{"formula": "Zn_3 on TiN(111):O, with O in all sites of the next N layer", "case": "lowest flat-lying form", "xc": "r²SCAN+rVV10", "remark": "an idealized termination; the flat form isn't level", "shortest Zn-Zn internuclear distance in the cluster [Å]": 2.32, "nearest-neighbour distance to surface O [Å]": 1.91, "total Bader charge of the cluster [e]": 1.51, "ms of the cluster (Hirshfeld, net) [μ_B]": 0.0, "cluster adhesion energy referenced to the unrelaxed gas-phase cluster in its supported shape (positive means bound) [eV]": 3.10}